additional sodium atom in the amorphous Cu₅₀Zr₅₀ matrix, relaxed from the largest voids, mean over sites / r2SCAN meta-GGA (remark: not checked against measurements; a learned potential made the glass) / solution energy (against bulk Na) 1.90 eV / solution energy at the easiest hop's saddle (against bulk Na) 3.01 eV
additional rhodium atom in the amorphous Zn₂SiO₄ matrix, charge +1, Fermi level at mid-gap, mean over cells' lowest sites / r2SCAN meta-GGA (remark: not checked against measurements; a learned potential made the glass) / solution energy (against bulk Rh) 1.63 eV / solution energy (against a free Rh atom) -3.77 eV
tantalum(IV) carbide (Fm-3m, cubic), Cr_Ta / RPBE on r2SCAN geometries (remark: not checked against measurements) / solution energy (against bulk Cr and bulk Ta) 1.61 eV
additional manganese atom in the amorphous Si₃N₄ matrix, charge +2, Fermi level at mid-gap, mean over cells' lowest sites / PBEsol on r2SCAN geometries (remark: not checked against measurements; a learned potential made the glass; the guest binds to a flaw of the glass in some cells; the glass settled further in some cells) / solution energy (against bulk Mn) 1.42 eV / solution energy (against a free Mn atom) -3.13 eV
tungsten hemicarbide (P-31m, trigonal), In_W / RPBE on r2SCAN geometries (remark: not checked against measurements) / solution energy (against bulk In and bulk W) 2.89 eV
vanadium(III) nitride (P-6m2, hexagonal), Pt_V / PBEsol on r2SCAN geometries (remark: not checked against measurements) / solution energy (against bulk Pt and bulk V) 6.08 eV
platinum dialuminide (Fm-3m, cubic), Na_Pt / PBEsol on r2SCAN geometries (remark: not checked against measurements) / solution energy (against bulk Na and bulk Pt) 4.41 eV
vanadium aluminium carbide (P6₃/mmc, hexagonal), oxygen trapped by the vanadium vacancy, O next to 3 Al and 1 V, including the vacancy's formation, O taken from H2O with release of H2, removed V referred to the pure element / PBEsol on rescaled r2SCAN geometries (remark: not checked against measurements) / solution energy (without zero-point energy) 3.05 eV / solution energy (with zero-point energy from r2SCAN) 2.85 eV
hafnium(IV) carbide (Fm-3m, cubic), V_C–B complex, B next to 6 Hf, including the vacancy's formation, B taken from α-rhombohedral B, removed C referred to the pure element / PBEsol on rescaled r2SCAN geometries (remark: not checked against measurements) / solution energy (without zero-point energy) 1.23 eV
Ta₄N₅ (I4/m, tetragonal), Ge_N, the lowest of the inequivalent sites, rich limits set by the pure elements or spontaneous vacancies, ignoring other compounds / RPBE on r2SCAN geometries (remark: not checked against measurements) / solution energy (Ta-rich, Ge from bulk Ge) 3.29 eV / solution energy (N-rich, Ge from bulk Ge) 4.70 eV
additional boron atom in the amorphous Cu₅₀Ta₅₀ matrix, relaxed from the largest voids, mean over sites / PBEsol on r2SCAN geometries (remark: not checked against measurements; a learned potential made the glass) / solution energy (against bulk B) -0.59 eV / solution energy at the easiest hop's saddle (against bulk B) 0.32 eV
moly disilicide (I4/mmm, tetragonal), Ir_Si / RPBE on r2SCAN geometries (remark: not checked against measurements; may not be converged with the cell's size) / solution energy (against bulk Ir and bulk Si) 2.84 eV
molybdenum monocarbide (P-6m2, hexagonal), Pt_Mo, rich limits set by the pure elements or spontaneous vacancies, ignoring other compounds / PBEsol on r2SCAN geometries (remark: not checked against measurements) / solution energy (Mo-rich, Pt from bulk Pt) 2.73 eV / solution energy (C-rich, Pt from bulk Pt) 2.28 eV
copper dialuminide (I4/mcm, tetragonal), Re_Cu / RPBE on r2SCAN geometries (remark: not checked against measurements) / solution energy (against bulk Re and bulk Cu) 0.49 eV
divanadium nitride (P-31m, trigonal), Li_V, rich limits set by the pure elements or spontaneous vacancies, ignoring other compounds / RPBE on r2SCAN geometries (remark: not checked against measurements) / solution energy (V-rich, Li from bulk Li) 1.11 eV / solution energy (N-rich, Li from bulk Li) -0.17 eV
trimolybdenum silicide (Pm-3n, cubic), Cr_Mo, rich limits set by the pure elements or spontaneous vacancies, ignoring other compounds / optB86b-vdW on r2SCAN geometries (remark: not checked against measurements) / solution energy (Mo-rich, Cr from bulk Cr) 0.23 eV / solution energy (Si-rich, Cr from bulk Cr) -0.18 eV